DFT results

Task: estimate the DFT-r2SCAN result for LaSbAs$_{2}$O$_{8}$ (space group I$\bar{4}$) (remark: doubtful: the cell and its end members may not have kept one structure).
Answer: energy of mixing from LaAsO4 and SbAsO4 in the I41/a structure 10.06 meV/atom